Computed values

monoclinic U₂MnK₂Se₆ (C2/m, no. 12) by r²SCAN+rVV10 -> ΔHf -1.44 eV per atom